DFT results

Within r2SCAN+rVV10, Au3FSe (space group P-1) is found to have a volume of 19 Å³ per atom. Within r2SCAN+rVV10, AgAsLi2 (space group Cmcm) is found to have a density of 4.68 g/cm³ and a cohesive energy of 2.87 eV/atom. Ba4O12Tc3 (space group R-3m) was studied in r2SCAN meta-GGA (remark: the magnetic order is undecided), where its net moment equals 0.0 μB per atom. PAt3O4 (space group Cccm) was studied in r2SCAN+rVV10, where its volume equals 28 Å³ per atom. Mg5NiTe8Zn2 (space group Imm2) was studied in r2SCAN meta-GGA, where its volume equals 31 Å³ per atom. Within r2SCAN meta-GGA, GeNb7 (space group Cmcm) is found to have a volume of 18 Å³ per atom. BFeO4Sr (space group Pnma) was studied in r2SCAN+U, where its calculated least direct gap equals 2.33 eV and its calculated band gap with spin-orbit coupling equals 2.32 eV. LaNbNiO5 (space group P21/c) was studied in the learned potential PET-OMATPES, at its own relaxed structure and not DFT's, where its volume in a learned potential, at its own relaxed structure equals 12.43 Å³ per atom, its formation energy in a learned potential, at its own relaxed structures equals -2.641 eV per atom and its energy above rivals in a learned potential, at its own relaxed structures equals 123 meV per atom. Within r2SCAN+rVV10, La2S6TiW (space group P21/m) is found to have a largest atomic moment of 0.61 μB, a magnetisation of 0.00 T, a size of the spin polarisation at Fermi level of 0.00 % and a lead of parallel spins over the best other order of -33 meV per magnetic atom. NdNiSb (space group F-43m) was studied in r2SCAN meta-GGA, where its energy of formation equals -0.9 eV per atom. Na4NbO5 (space group C2/c) was studied in r2SCAN meta-GGA, where its density equals 3.47 g/cm³, its energy above competing phases equals 104 meV/atom and its cohesive energy equals 4.58 eV/atom. Within PBEsol+DMFT at 600 K, O6RuSiY (space group P-31c) (double counting: following, bands: pbesol, kelvin: 600) is found to have a magnetic ions' share of the states at the poorer edge of the gap by DMFT, taken as 0 if there is no gap or a wide band sets it of 51 %.